Calculated properties

When tetragonal Ge2SiVW4 in I4/mcm is calculated with DFT (r2SCAN), the bulk modulus K is 263 GPa.
When orthorhombic BaPdS in Immm is calculated with DFT (r2SCAN), the ΔEf is -1.34 eV/atom.
We ran hybrid DFT (HSE06) on RbLiCuAlSnS5 in P2221 and found that its theoretical electronic band gap is 2.47 eV.
We ran DFT (r2SCAN) on β-gallium telluride and found that its clamped-ion permittivity ε∞ computed with the r2SCAN functional is 8.43. In the lab, GaTe (C2/m) shows an electronic permittivity of 6.2.
We ran DFT (r2SCAN) on tetragonal Ge4In2Ir4Sr in I-42m and found that its ΔEf is -0.55 eV/atom.
When monoclinic AsCs10Cu4LiNb4Te20 in C2 is calculated with r2SCAN+rVV10, the ρ is 5.08 g cm⁻³, the E_coh per atom is 3.46 eV/atom and the total DOS at the Fermi energy is 0.034 per eV per atom.
When rhombohedral SeTe2Y2 in R-3m is calculated with DFT (r2SCAN), the mean atomic volume is 33.2 Å3/atom.
When Ga3AsTe3 in R3m is calculated with derived from a search for surface states (r2SCAN+rVV10), the semi-local surface gap normalised to the bulk value, Eg,surf/Eg,bulk is 100 %.
We ran DFT (r2SCAN) on Pb2Ti3O8 in Pbam and found that its mean atomic volume is 18.2 Å3/atom.
When orthorhombic AgK2NbS4 in Fddd is calculated with r2SCAN+rVV10, the average electron effective mass is 1.93 m0.
When LuSiO2N in C2/c is calculated with DFT (r2SCAN), the ρ is 6.60 g cm⁻³, the energy relative to competing phases is 35 meV atom⁻¹ and the E_coh per atom is 6.69 eV/atom.
We ran hybrid DFT (HSE06) on Ga2ZrSe4 in R3m and found that its ΔEf is -1.06 eV/atom.